Formula & Symmetry & Functional & Result \\
\hline
YbLu3Co8 & P-4m2 & HSE06 & net moment 0.89 μB per atom \\
Rb₃NaAuICl₂ & #6 & MACE-MPA-0+D3(BJ) (machine-learned potential) & bulk modulus 17 GPa \\